DFT results

Within RPBE on r²SCAN+rVV10 geometries, (001)-oriented polar orthorhombic Hf0.5Zr0.5O2 (space group Pca2_1) between short-circuited tantalum-terminated TaN(111) electrodes (abrupt monodomain MFM stack, ordered alloy of 6 cation layers, rs-TaN strained to the ferroelectric's lattice, P with respect to cubic fluorite) (remark: not checked against measurements; the film is so thin that its interfaces distort its middle; an electrode reconstructed) is found to have an electric field across the film thickness (negative when opposing the polarisation) of 4.4 MV/cm. The reaction HfCl4 → HfCl3* + Cl* at a full inhibitor layer of acetylacetone (enol) (bound by Hacac → C5H7O2* + ½ H2; 2.7 per nm²), less one molecule per cell, on clean tungsten (110) surface (simulation cell cross-section 1.48 nm²) was studied in rev-vdW-DF2//r²SCAN+rVV10 (remark: not checked against measurements), where its energy of the transition state with respect to the separated reactants equals -2.47 eV, its activation barrier relative to the adsorbed state equals 0.10 eV, its inhibitor-induced shift in transition-state energy (inhibited minus uninhibited surface, each at its best site) equals 0.15 eV and its reaction energy from the separated reactants to the adsorbed products equals -2.53 eV. Ru(acac)2(CO)2 adsorbed on Ru(0001) (acac: acetylacetonate) was studied in optB88-vdW//rev-vdW-DF2 (remark: the same calculation in rev-vdW-DF2 missed its lab check), where its adsorption energy E_ads (negative = bound) equals -2.76 eV and its formation energy relative to Ru(s), CH4(g), H2O(g) and H2(g) equals 11.02 eV. the capture of a free electron by vapor-phase Co(SiH3)(CO)3 with dissociation to Co(SiH3)(CO)2⁻ + CO was studied in PBE0-D3(BJ)//ωB97X-D3(BJ) (remark: not checked against measurements; the double hybrid and the other functionals disagree), where its thermochemical threshold at 0 K equals -0.44 eV. Ti (single atom) / free-standing pristine 1L 1H-MoS2 was studied in HSE06+rVV10 on r²SCAN+rVV10 geometries (remark: the same calculation in r2SCAN+rVV10 missed its lab check), where its ΔETS for atom permeation, referenced to the gas-phase atom equals -0.46 eV. An In atom (bonded to 6 O; 3.86 Å from the defect) at interstitial H (charge -1; as a hydroxyl; nearest metals Ga at 2.5 Å, Ga at 2.5 Å, Ga at 2.7 Å, Ga at 3.0 Å and Ga at 3.1 Å) in amorphous ternary oxide containing indium and gallium in a mole ratio of 1 to 5 was studied in r2SCAN (remark: such values missed their lab check, which had only other elements; a learned potential made the glass; metals trap two of the electrons, and in HSE06 such forms are almost never as stable as charge +1; includes a lasting rearrangement of the glass), where its C_Q(¹¹⁵In) equals 128 MHz and its electric-field-gradient (EFG) asymmetry η equals 0.88. An O atom (bonded to 1 In, 2 Ga and 1 Zn; 2.79 Å from the defect) at an O vacancy holding one H (charge +1; as H on metal; the missing O was bonded to 2 In and 1 Ga; nearest metals In at 2.1 Å, In at 2.4 Å, Zn at 2.6 Å, Ga at 2.7 Å and Zn at 3.1 Å) in amorphous 2:1:1 indium-gallium-zinc oxide was studied in LAK on r²SCAN geometries (remark: such values missed their lab check; a learned potential made the glass), where its ¹⁷O quadrupolar coupling constant C_Q equals 2.87 MHz. an isolated pair of neutral N and S atoms (lowest electronic state found, head-on collision, by centre-of-mass energy) was studied in scalar-relativistic PBE0 (remark: not checked against measurements), where its classical turning point at 1 eV equals 1.166 Å, its classical turning point at 3 eV equals 1.131 Å, its classical turning point at 10 eV equals 1.048 Å, its classical turning point at 30 eV equals 0.921 Å, its classical turning point at 100 eV equals 0.731 Å and its classical turning point at 300 eV equals 0.505 Å. The reaction Si-C + HCl → Si-Cl + H-C of one molecule with one Si-C bond in hydrogenated amorphous silicon carbonitride (SiCN:H) with 39% H (modelled as Si36N22C28H54) (at one 1.91 Å bond picked as typical, with the attacked Si bonded to 1 N and 3 C, and the leaving C to 4 Si at angles of 99°, 102° and 108° to the bond) was studied in rev-vdW-DF2 on r²SCAN+rVV10 geometries (remark: the same calculation in r2SCAN+rVV10 missed its lab check on reaction energies; the glass is a bond-switching model; the molecule splits at another bond first), where its energy of the product minus that of the free molecule plus the empty glass equals 0.36 eV. the loss of NH2 from Sb(NH2)2 to give Sb(NH2) in the gas phase was studied in r²SCAN-D4//ωB97X-D3(BJ) (remark: not checked against measurements; a ground state's spin is unsure), where its dissociation energy at 0 K equals 2.49 eV. Ru on Pb's site in tetragonal PbTiO3 (P4mm) was studied in r2SCAN, where its Ru–O nearest-neighbour bond length for charge -1 equals 2.06 Å, its Ru displacement from the ideal lattice site, charge state -1 equals 1.72 Å, its Ru–O nearest-neighbour bond length for charge -2 equals 2.05 Å and its Ru displacement from the ideal lattice site, charge state -2 equals 1.61 Å. An O atom (bonded to 1 In and 3 Zn; 3.77 Å from the defect) at interstitial H (charge -1; as H on metal; nearest metals Zn at 1.6 Å, Zn at 1.9 Å, In at 2.9 Å, Zn at 3.0 Å and Zn at 3.0 Å) in amorphous In-Zn oxide (In:Zn = 1:3) was studied in r2SCAN (remark: such values missed their lab check; a learned potential made the glass; usually not the lowest form at this charge), where its ¹⁷O quadrupolar coupling constant C_Q equals 2.09 MHz and its electric-field-gradient (EFG) asymmetry η equals 0.68. Within r²SCAN+rVV10, the reaction O-H* + AlEt3 → O-AlEt2* + C2H6 (first ligand exchange) on hydroxylated (001) surface of monoclinic ZrO2, bearing 7.5 bridging OH groups per square nanometre (periodic surface cell, 1.07 nm²) (remark: this method missed its lab check on barriers) is found to have an Ea from the adsorbed state of 0.29 eV, an ETS − E(separated reactants) of -1.63 eV, a backward barrier from the adsorbed products of 1.20 eV and an overall reaction barrier, maximum energy rise from any state to a subsequent state, including product desorption of 0.34 eV. an isolated pair of neutral Y and In atoms (lowest electronic state found, relative to the separate atoms) was studied in scalar-relativistic LDA (remark: not checked against measurements), where its pair interaction energy at an interatomic distance of 2.2 Å equals 0.697 eV, its pair interaction energy at an interatomic distance of 2.4 Å equals -0.868 eV and its pair interaction energy at an interatomic distance of 2.6 Å equals -1.660 eV. Within DD-PBE0 on HSE06 geometries, a defect pair of a vacant C site and a vacant C site in 3C-SiC (F-43m) (3C polytype, charge +1, spin 1/2, about Cs symmetry, nucleus: Si with 4 C at 1.88 to 1.92 Å, 3.1 Å from the atom with the most spin, mean of 2 alike) (remark: the isotropic part lacks core polarization) is found to have an isotropic HFCC of ²⁹Si of -8.43 MHz and an anisotropic part b of the silicon-29 hyperfine interaction (where A∥ = a + 2b) of -0.88 MHz. A defect pair of a vacant Si site and a vacant N site in beta-Si3N4 (on N bonded to 3 Si at 1.73 Å on average, magnetization 1 μB per cell at charge 0 and 0 μB per cell at charge -1, not the lowest-energy form at charge -1) was studied in HISS (remark: such values missed their lab check), where its lattice relaxation energy in charge state 0, starting from the relaxed structure of charge state -1 equals 0.97 eV, its dimensionless Huang–Rhys coupling constant S for the defect relaxing in charge state 0 from its charge -1 geometry equals 14, its effective vibrational quantum ħΩ at charge 0 along the generalized coordinate Q between charge states 0 and -1 equals 61 meV, its lattice relaxation energy in charge state -1, starting from the relaxed structure of charge state 0 equals 1.04 eV, its dimensionless Huang–Rhys coupling constant S for the defect relaxing in charge state -1 from its charge 0 geometry equals 15 and its effective vibrational quantum ħΩ at charge -1 along the generalized coordinate Q between charge states 0 and -1 equals 64 meV. a Si₃≡C• centre near the nitrided SiO2/4H-SiC interfaces on the polar faces (0.9 Å into the 4H-SiC from interface 2, the C face, (000-1), of 4H-SiC against nitrided SiO2, total charge 0, reaction: C• + H2 → C-H + H) was studied in HSE06 (remark: one path at one site in one model; this method missed its lab check), where its activation energy of the forward reaction equals 0.13 eV, its Ea,rev equals 0.12 eV and its ΔE_rxn equals 0.00 eV. Within RPBE//r²SCAN+rVV10, the etch reaction LaF3(s) + 3 H2(g) → LaH3(g) + 3 HF(g) of bulk LaF3 (P-3c1) (remark: only r2SCAN+rVV10 has a lab check's verdict) is found to have an overall reaction energy per removed atom of 9.74 eV. Within harmonic transition-state theory on rev-vdW-DF2, *CH2CCHC → *CHCCHC + *H over Ir(111) (remark: this method missed its lab check on barriers) is found to have a log10 kf(200 °C) in s⁻¹ of 4.0, a log10 kf(300 °C) in s⁻¹ of 5.7, a log10 kf(400 °C) in s⁻¹ of 6.8 and a log10 of the backward rate constant in site⁻¹ s⁻¹ at 300 °C and unit coverages of 5.9. The reaction Si-H* + MoO2Br2 → Si-Br* + MoHO2Br on Si(100)-(2×1), with one H on each dimer atom (1.18 nm² cell) was studied in HSE06-D3(BJ)//r²SCAN+rVV10 (remark: not checked against measurements), where its reaction energy from the separated reactants to the adsorbed products equals -0.35 eV, its overall reaction energy, separated reactants to separated products equals 0.38 eV and its energy of desorption of the volatile product equals 0.73 eV. the antipolar Pbca phase of Hf0.5Zr0.5O2 with 6.25% Ti substitution on the cation sublattice (epitaxially strained to the (001) plane of the polar phase at +1% biaxial strain, in its own lowest-energy orientation, single Hf15Zr15Ti2O64 SQS) was studied in LDA (remark: not checked against measurements), where its calculated energy gap (counting any defect levels) equals 3.05 eV. gaseous Rh(Me-amd)2 (name: bis(N,N'-dimethylacetamidinato)rhodium) was studied in ωB97M-V without VV10//ωB97X-D3(BJ), where its electric dipole moment equals 0.05 D. An In atom (neighbours O at 2.08, 2.13, 2.17 and 2.24 Å; H at 1.89 Å; nearest metal In at 3.17 Å; 1.88 Å from the defect) at an O vacancy holding one H (charge +1; as H on metal; the missing O was bonded to 3 In; nearest metals In at 1.9 Å, In at 2.0 Å, In at 2.9 Å, In at 3.6 Å and In at 3.7 Å) in amorphous In2O3 was studied in r2SCAN (remark: not checked against measurements; a learned potential made the glass; without the cell's charged background, about 0.2 eV higher per unit of positive charge; with the core hole its sign may differ), where its initial-state chemical shift of the In 1s binding energy from its mean in the defect-free film equals 0.78 eV and its initial-state indium 1s core-electron binding energy minus that of the same atom without the defect equals 0.60 eV. Within r²SCAN with semicore states, an O atom (bonded to 1 In, 1 Ga and 2 Zn at 1.86 to 2.21 Å) in amorphous 3:1:2 indium-gallium-zinc oxide (pristine, quenched model 2) (remark: such values missed their lab check; a learned potential made the glass) is found to have a ¹⁷O quadrupolar coupling constant C_Q of -3.11 MHz. One HF molecule in organosilicate glass (SiCOH) with one methyl group to each Si (modelled as Si22C22O33H66) (at one cell's bottleneck, centred 1.59 Å from the nearest atom of the undisturbed glass, closest contact H to H 1.98 Å) was studied in rev-vdW-DF2 on r²SCAN+rVV10 geometries (remark: not checked against measurements; the glass is a bond-switching model), where its permeation energy barrier ΔE_perm (top of the easiest pathway through the glass, with the free gas as zero) equals 0.07 eV and its bottleneck energy of the easiest diffusion path through the glass, relative to the most stable site equals 0.53 eV. Within r2SCAN, an O vacancy with added NH near the interface of amorphous Al2O3 on amorphous InGaZn4O7 (in the amorphous Al2O3, 0.1 Å away from interface 1) (remark: one site in one model; a metastable level in HSE06; the passivant doesn't stay bonded at the defect; the same calculation in HSE06 missed its lab check) is found to have a thermodynamic transition level ε(+1/0) relative to the valence band maximum of amorphous InGaZn4O7 of 0.21 eV. Within r2SCAN, an In atom (bonded to 6 O; 3.58 Å from the defect) at an O vacancy holding one H (charge +1; as H on metal; the missing O was bonded to 2 In and 1 Ga; nearest metals In at 2.0 Å, Ga at 2.0 Å, In at 2.1 Å, Ga at 3.0 Å and In at 3.5 Å) in amorphous InGaZnO4 of low density (5.24 g/cm³) (remark: such values missed their lab check, which had only other elements; a learned potential made the glass) is found to have a C_Q(¹¹⁵In) of 267 MHz and an electric-field-gradient (EFG) asymmetry η of 0.70. B19 AuCd (Pmma) (r2SCAN structure, axes b < a < c) was studied in HSE06, where its ballistic conductance per unit area across the (111) plane equals 0.784 ×10¹⁵ S/m². a single Mo adatom on the Zr(0001) surface was studied in r²SCAN+rVV10 (remark: this method missed its lab check on barriers; functionals disagree on its spin; the slab's magnetism may be an artefact), where its minimum activation energy for surface diffusion by hopping equals 0.158 eV and its exchange diffusion barrier with a surface atom equals 0.461 eV. Within r²SCAN+rVV10, the reaction Al* + 3 F* + H2(g) → Al vacancy + AlHF2(g) + HF(g) at a top Al atom (originally bonded to 3 O and 3 F) on fluorinated α-Al2O3(0001), θ(F) = 15.3 nm⁻² (1.37 nm^2 surface supercell) (remark: this method missed its lab check on which materials etch) is found to have an overall reaction energy per removed atom of 6.48 eV. Within ωB97M-V/SMD//B3LYP-D4, the second transition state in the aqueous oxidation of the Si-H bond of Si(OSiH3)2(SiH3)-H (a cluster model of silicon's native oxide) by H2O2 (3 further explicit waters, etchant at 1 mol/L, multistep oxidation; at this point: H-O forms, Si-H breaks, O-O breaks and H transfer) is found to have a WBI of the Si–H bond to the leaving group of 0.55, an IAO atomic charge at the Si centre of 1.30 e and an IAO charge on the leaving H of -0.19 e. A Ga atom (bonded to 4 O; 3.60 Å from the defect) at an O vacancy (charge +2; the missing O was bonded to 3 In; nearest metals In at 2.3 Å, In at 2.5 Å, In at 3.0 Å, In at 3.2 Å and In at 3.5 Å) in amorphous 10:1:1 indium-gallium-zinc oxide was studied in r2SCAN (remark: such values missed their lab check; a learned potential made the glass), where its C_Q(⁷¹Ga) equals 16.0 MHz and its electric-field-gradient (EFG) asymmetry η equals 0.74.